a-InGaZnO$_{4}$ model prepared by cooling at 270 K/ps, Ga atom (bonded to 4 O; 3.66 Å from the defect) at an O vacancy (charge 0; the missing O was bonded to 1 In, 1 Ga and 2 Zn; nearest metals In at 1.6 Å, Zn at 1.8 Å, Ga at 2.3 Å, Zn at 2.8 Å and Ga at 3.4 Å); LAK on r2SCAN geometries (remark: such values missed their lab check; a learned potential made the glass); ⁷¹Ga quadrupolar coupling constant C_Q: 7.6 MHz
Ga$_{2}$O$_{3}$ with an amorphous structure, Ga atom (bonded to 5 O; 2.46 Å from the defect) at an O vacancy (charge +2; the missing O was bonded to 3 Ga; nearest metals Ga at 2.4 Å, Ga at 2.5 Å, Ga at 2.6 Å, Ga at 3.5 Å and Ga at 3.5 Å); LAK on r2SCAN geometries (remark: such values missed their lab check; a learned potential made the glass; includes a lasting rearrangement of the glass); ⁷¹Ga quadrupolar coupling constant C_Q: 23.0 MHz